First-principles data

- gas-phase ion-pair formation e⁻ + HfI(NMe2)2 → HfI(NMe2)⁻ + NMe2⁺ (rearranged) + e⁻: ωB97M-V//ωB97X-D3(BJ) (remark: not checked against measurements) thermodynamic energy threshold E_thr at 0 K 8.88 eV
- amorphous indium gallium oxide with an atomic In:Ga ratio of 3:1, Ga atom (neighbours O at 1.87, 1.87 and 1.93 Å; H at 1.54 Å; nearest metal In at 2.93 Å; 1.54 Å from the defect) at an O vacancy holding one H (charge 0; as H on metal; the missing O was bonded to 2 In and 1 Ga; nearest metals In at 2.0 Å, Ga at 2.2 Å, Ga at 2.9 Å, In at 3.3 Å and In at 3.6 Å): HSE06 on r2SCAN geometries (remark: not checked against measurements; a learned potential made the glass; it may ionize in a larger cell; this method's Ga and In couplings were 30 to 70% too small in two measured radicals; the isotropic part lacks core polarization; this form is never the stable one in HSE06) isotropic hyperfine coupling a_iso of gallium-69 132 MHz, principal value of A(⁶⁹Ga) with the smallest magnitude 126 MHz, principal value of A(⁶⁹Ga) with the second-largest magnitude 126 MHz, ⁶⁹Ga hyperfine principal value (largest in magnitude) 145 MHz